crystal, space group, system, functional, remark, surface energy per unit area [J/m2]
orthorhombic MoSnIn2O8 (010), No. 65, 10.4 Å slab, SCAN+rVV10, doubtful: it includes the strain energy of another functional's geometry, 0.6
CoAu3Al6, P3m1, "(11-20) surface, 8.5 Å film", GGA-PBEsol, -, 1.2